crystal  case  method  remark  result
amorphous organosilicate dielectric (SiCOH) averaging 0.67 methyl groups per silicon atom (simulated as Si$_{27}$C$_{18}$O$_{45}$H$_{54}$)  reaction Si-CH3 + H2 → Si-H + CH4 of one molecule with one Si-CH3 bond, lowest found in a search over such bonds  r²SCAN on r²SCAN+rVV10 geometries  barely checked against measurements; the glass is a bond-switching model; probably about 0.2 eV too low, to judge by coupled cluster on molecules  transition-state energy (relative to the free gas and the empty glass) 2.91 eV
bare Ru(0001) surface  reaction HfCp(NMe2)3 → Hf(C5H5)(NMe2)2* + NMe2* (HfCp(NMe2)3 = (cyclopentadienyl)tris(dimethylamido)hafnium) at a full inhibitor layer of pyridine (bound by pyridine → pyridine*; 2.5 per nm²), 1.57 nm² cell  rev-vdW-DF2//r²SCAN+rVV10  not checked against measurements; the inhibitors move aside, over an unknown barrier  transition-state energy (relative to the separated reactants) 1.07 eV; activation barrier (from the adsorbed state) 1.88 eV; shift of the transition-state energy by the inhibitor (inhibited less uninhibited surface, each at its best site) 2.84 eV; reaction energy (from the separated reactants to the adsorbed products) 0.13 eV
amorphous Al$_2$O$_3$ surface bearing 7.2 OH groups per nm²  reaction [C6H6N]* + W(CO)6 → [C6H6N]W(CO)5* + CO at a full inhibitor layer of aniline (bound by aniline + OH* → C6H6N* + H2O; 4.5 per nm²), 1.11 nm² cell  ωB97M-V//r²SCAN+rVV10  not checked against measurements; a structure isn't fully relaxed; from a constrained structure, not a true saddle; one patch of a glass that a learned potential made; the slab has a lower form  transition-state energy (relative to the separated reactants) 4.48 eV; activation barrier (from the adsorbed state) 4.89 eV
amorphous SiO$_2$ surface bearing 4.1 OH groups per nm²  reaction O-H* + MoCl5 → O-MoCl4* + HCl at a full inhibitor layer of (tert-butyl)(dimethylamino)dimethylsilane (bound by SiMe2(tBu)(NMe2) + H* → SiC6H15* + C2H7N; 2.1 per nm²), 1.45 nm² cell  HSE06-D3(BJ)//r²SCAN+rVV10  not checked against measurements; one patch of a glass that a learned potential made; the slab has a lower form  transition-state energy (relative to the separated reactants) 0.54 eV; activation barrier (from the adsorbed state) 1.40 eV; shift of the transition-state energy by the inhibitor (inhibited less uninhibited surface, each at its best site) 1.05 eV; reaction energy (from the separated reactants to the adsorbed products) 0.27 eV; reaction energy (from the separated reactants to the separated products) -0.12 eV
bare W(110) surface  reaction [C2H5O]* + Mo(CO)6 → [C2H5O]Mo(CO)5* + CO at a full inhibitor layer of ethanol (bound by EtOH → C2H5O* + ½ H2; 6.7 per nm²), less one molecule per cell,, 1.48 nm² cell  r²SCAN+rVV10  not checked against measurements; from a constrained structure, not a true saddle; the reference layer relaxed to a lower form  transition-state energy (relative to the separated reactants) 3.31 eV; activation barrier (from the adsorbed state) 3.71 eV
P-doped silica glass (PSG, atomic P/Si = 1/8, Si$_{32}$P$_4$O$_{74}$ supercell)  reaction Si-O + H2 → Si-H + H-O of one molecule with one Si-O bond, at one 1.63 Å bond picked as typical, with the attacked Si bonded to 4 O, and the leaving O to 2 Si at an angle of 130° to the bond  r²SCAN on r²SCAN+rVV10 geometries  barely checked against measurements; the glass is a bond-switching model; probably about 0.2 eV too low, to judge by coupled cluster on molecules  transition-state energy (relative to the free gas and the empty glass) 2.78 eV; activation barrier (from the molecule's lowest state beside the bond) 2.81 eV
amorphous Si$_3$N$_4$ film surface with NH$_2$ and NH site densities of 4.3 and 4.3 nm⁻², respectively  reaction Mo(C6H6)2 → Mo(C6H6)* + C6H6, 1.16 nm² cell  optB88-vdW//r²SCAN+rVV10  r2SCAN+rVV10 missed its lab check on barriers; a lower path may exist; a structure isn't fully relaxed; its edge-sharing tetrahedra may be unusually reactive; one patch of a glass that a learned potential made; the saddle may be that of another motion; the slab has a lower form  transition-state energy (relative to the separated reactants) 1.02 eV
Si$_{44}$N$_{62}$H$_{26}$ model of a-SiN:H with 20% hydrogen content  reaction Si-H + H2 → Si-H + H2 of one molecule with one Si-H bond, at one 1.48 Å bond picked as typical, with the attacked Si bonded to 1 H and 3 N, and the leaving H to 1 Si  r²SCAN on r²SCAN+rVV10 geometries  barely checked against measurements; the glass is a bond-switching model; other bonds change too; probably about 0.2 eV too low, to judge by coupled cluster on molecules  transition-state energy (relative to the free gas and the empty glass) 2.63 eV; activation barrier (from the molecule's lowest state beside the bond) 2.57 eV
bare TiN(100) surface  reaction [C2H6N]* + RuCp2 → C5H5* + [C2H6N]Ru(C5H5) (RuCp2 = bis(cyclopentadienyl)ruthenium) at a full inhibitor layer of bis(dimethylamino)dimethylsilane (bound by SiMe2(NMe2)2 → SiC4H12N* + C2H6N*; 1.1 per nm²), 1.78 nm² cell  rev-vdW-DF2//r²SCAN+rVV10  not checked against measurements; a structure isn't fully relaxed; from a constrained structure, not a true saddle  transition-state energy (relative to the separated reactants) 3.11 eV
sp²-hybridized amorphous BN  reaction B-N + NH3 → B-NH2 + H-N of one molecule with one B-N bond, at one 1.46 Å bond picked as typical, with the attacked B bonded to 3 N, and the leaving N to 3 B at angles of 106° and 128° to the bond  PBE0-D3(BJ) on r²SCAN+rVV10 geometries  barely checked against measurements; the glass is a bond-switching model; other bonds change too; probably about 0.2 eV too low, to judge by coupled cluster on molecules; the highest of 2 saddles  transition-state energy (relative to the free gas and the empty glass) 1.79 eV
amorphous HfO$_2$ surface bearing 6.7 OH groups per nm²  reaction O-[C4H12NSi]* + HfI4 → O-HfI3* + [C4H12NSi]I at a full inhibitor layer of bis(dimethylamino)dimethylsilane (bound by SiMe2(NMe2)2 + H* → SiC4H12N* + C2H7N; 1.7 per nm²), 1.19 nm² cell  HSE06-D3(BJ)//r²SCAN+rVV10  not checked against measurements; an unconfirmed saddle; one patch of a glass that a learned potential made  transition-state energy (relative to the separated reactants) 0.87 eV; activation barrier (from the adsorbed state) 1.85 eV
hydroxylated ($\bar{1}$11) surface of monoclinic ZrO$_2$, with 4.5 bridging OH groups per nm²  reaction Ru(tmm)(CO)3 → Ru(tmm)(CO)2* + CO (Ru(tmm)(CO)3 = tricarbonyl(trimethylenemethane)ruthenium) at a full inhibitor layer of butanal (bound by butanal + H* → C4H9O*; 3.0 per nm²), less one molecule per cell,, 1.33 nm² cell  HSE06-D3(BJ)//r²SCAN+rVV10  not checked against measurements  transition-state energy (relative to the separated reactants) 0.93 eV; activation barrier (from the adsorbed state) 1.97 eV; shift of the transition-state energy by the inhibitor (inhibited less uninhibited surface, each at its best site) 0.22 eV; reaction energy (from the separated reactants to the adsorbed products) 0.70 eV; reaction energy (from the separated reactants to the separated products) 0.58 eV
amorphous SiOₓ with x = 1.75 (modelled as Si40O70)  reaction Si-Si + HF → Si-F + H-Si of one molecule with one Si-Si bond, at one 2.32 Å bond picked as typical, with the attacked Si bonded to 3 O and 1 Si, and the leaving Si to 2 O and 2 Si at angles of 106°, 106° and 117° to the bond  r²SCAN+rVV10  barely checked against measurements; the glass is a bond-switching model; other bonds change too; probably about 0.2 eV too low, to judge by coupled cluster on molecules  transition-state energy (relative to the free gas and the empty glass) 1.77 eV; activation barrier (from the molecule's lowest state beside the bond) 1.86 eV
bare Cu(111) surface  reaction Ru(tmm)(CO)3 → Ru(tmm)(CO)2* + CO* (Ru(tmm)(CO)3 = tricarbonyl(trimethylenemethane)ruthenium) at a full inhibitor layer of methanesulfonic acid (bound by MeSO3H → CH3SO3* + ½ H2; 5.4 per nm²), 1.48 nm² cell  r²SCAN+rVV10  not checked against measurements; a higher saddle may lie on the way; a surface atom is drawn up, over an unknown barrier; an unconfirmed saddle; the inhibitors move aside, over an unknown barrier; the reference layer relaxed to a lower form  transition-state energy (relative to the separated reactants) 1.65 eV; activation barrier (from the adsorbed state) 2.15 eV; shift of the transition-state energy by the inhibitor (inhibited less uninhibited surface, each at its best site) 2.40 eV
H-free a-SiO_xC_y with 9 at.% C (cell composition Si$_{42}$C$_{10}$O$_{64}$)  reaction Si-O + NH3 → Si-NH2 + H-O of one molecule with one Si-O bond, lowest found in a search over such bonds  PBE0-D3(BJ) on r²SCAN+rVV10 geometries  barely checked against measurements; the glass is a bond-switching model; probably about 0.2 eV too low, to judge by coupled cluster on molecules  transition-state energy (relative to the free gas and the empty glass) -0.47 eV
amorphous Sc2O3  reaction Sc-O + H2O → Sc-OH + H-O of one molecule with one Sc-O bond, at one 2.31 Å bond picked as typical, with the attacked Sc bonded to 7 O, and the leaving O to 4 Sc at angles of 90°, 100° and 132° to the bond  PBE0-D3(BJ) on r²SCAN+rVV10 geometries  barely checked against measurements; a learned potential made the glass; other bonds change too; probably about 0.2 eV too low, to judge by coupled cluster on molecules; the search is unsure in glasses with a metal; a higher saddle may lie on the way  transition-state energy (relative to the free gas and the empty glass) 1.54 eV
bare Mo(110)  reaction MoOF4 → MoF4* + O*, 1.12 nm² cell  RPBE//r²SCAN+rVV10  r2SCAN+rVV10 missed its lab check on barriers; a higher saddle may lie on the way; a lower path may exist  transition-state energy (relative to the separated reactants) -1.87 eV; largest barrier from a minimum on the path itself 0.00 eV